We ran DFT-r2SCAN on interstitial Ni diffusion in monoclinic ZrO2 (q = +2) (remark: At the highest saddle the closed shell isn't the lowest electronic state; If the spin changes on the way, to 2 unpaired electrons, the barrier in r2SCAN could be as low as 3.06 eV; If the spin changes on the way, to 2 unpaired electrons, the barrier in HSE06 could be as low as 2.79 eV) and found that its migration barrier within the (1 0 0) plane is 3.71 eV and its upper limit on E_mig for 3D diffusion is 3.88 eV.
We ran RPA+ on r²SCAN's orbitals on diffusion of the Cl(O)-V(O) complex in θ-Al2O3 (q = +3) (remark: this method missed its lab check) and found that its migration barrier along [0 1 0] is 2.43 eV.
We ran HSE06 on a learned potential's paths on interstitial Al diffusion in hexagonal Al5C3N (P63mc, No. 186) (ion charge: 3, path: the easiest) and found that its migration energy ΔEm is 0.77 eV.
We ran DFT-HSE06 on diffusion of the Mg(Ti)-V(Ti) complex in rutile TiO2 (q = -6) (remark: 1 of the search's elastic bands or relaxations gave no result, which could hide a lower path; The guest and the vacancy have formal charges of one sign, so they may repel, and be kept together only by the definition) and found that its migration energy (Em) for three-dimensional transport is 1.57 eV and its highest solute-jump saddle-point energy Esp is 1.57 eV.
When interstitial Ta diffusion in zinc-blende ZnS (q = +4, unpaired electrons: 1) is calculated with DFT-HSE06 (remark: In r2SCAN a form with the displaced host atom further from the guest, or the host further rearranged, lies up to 0.2 eV below the lowest compact form; r2SCAN's value in the smaller cell, where this and the later corrections are taken, differs from the larger cell's by 0.21 eV; this method missed its lab check), the migration energy barrier for 3D percolation is 1.04 eV.
When Al migration by the interstitial mechanism in CaF2 (fluorite-type, charge +1) is calculated with RPA+ on HSE06's orbitals (remark: r2SCAN's value in the smaller cell, where this and the later corrections are taken, differs from the larger cell's by 0.22 eV; this method missed its lab check), the migration energy barrier for 3D percolation is 1.20 eV.
We ran DFT-HSE06 on Zn migration by the interstitial mechanism in SiC (F-43m) (3C, charge +2) and found that its migration energy (Em) for three-dimensional transport is 1.91 eV.
We ran RPA+ on r²SCAN's orbitals on interstitial Al diffusion in rutile SnO2 (q = +3) (remark: this method missed its lab check) and found that its migration barrier along [0 0 1] is 0.25 eV.
When interstitial In diffusion in zircon-type ZrSiO4 (q = +3) is calculated with DFT-r2SCAN, the migration barrier along [0 0 1] is 0.32 eV and the upper limit on E_mig for 3D diffusion is 1.67 eV.
We ran RPA+ on HSE06's orbitals on V(O) migration in β-Ga2O3 (q = +2) (remark: not checked against measurements) and found that its hopping barrier ΔE_mig (single hop, 3rd shortest distance, d = 2.81 Å) is 2.03 eV.
We ran r²SCAN on a learned potential's paths on V(Ba) migration in rock-salt BaO (Fm-3m, No. 225) (ion charge: 2, path: the easiest) and found that its migration energy ΔEm is 1.35 eV.
We ran DFT-HSE06 on interstitial C diffusion in polar orthorhombic HfO2 (q = -2) and found that its migration barrier along [0 0 1] is 1.23 eV.